Calculated properties

1. InGaZnO4 with an amorphous structure, Zn atom (bonded to 4 O; 3.94 Å from the defect) at an O vacancy (charge +2; the missing O was bonded to 1 Ga and 2 Zn; nearest metals Zn at 2.3 Å, Zn at 3.0 Å, Ga at 3.4 Å, Zn at 3.5 Å and Ga at 3.6 Å): r2SCAN (remark: not checked against measurements; a learned potential made the glass; includes a lasting rearrangement of the glass; without the cell's charged background, about 0.2 eV higher per unit of positive charge; with the core hole its sign may differ) initial-state Zn 1s core-level shift (CLS) from the mean Zn binding energy in the defect-free film 0.01 eV, defect-induced initial-state shift in the Zn 1s binding energy of the same atom -0.18 eV
2. densified vitreous SiO2, one Ne atom, at the limiting aperture of a single model cell, centered 1.93 Å from the closest atom of the undeformed glass, with a nearest contact of 2.20 Å from diffusant Ne to network O: transition-state theory on r²SCAN+rVV10 (remark: not checked against measurements; the glass is a bond-switching model; uncertain by an order of magnitude or more; a real film may be far more permeable) decadic logarithm of the gas permeability coefficient in mol·m⁻¹·s⁻¹·Pa⁻¹ for that cell at infinite dilution and 25 °C -33.5, decadic logarithm of the gas permeability coefficient in mol·m⁻¹·s⁻¹·Pa⁻¹ for that cell at infinite dilution and 200 °C -26.2, decadic logarithm of the gas permeability coefficient in mol·m⁻¹·s⁻¹·Pa⁻¹ for that cell at infinite dilution and 400 °C -22.5, decadic logarithm of the gas permeability coefficient in mol·m⁻¹·s⁻¹·Pa⁻¹ for that cell at infinite dilution and 900 °C -18.7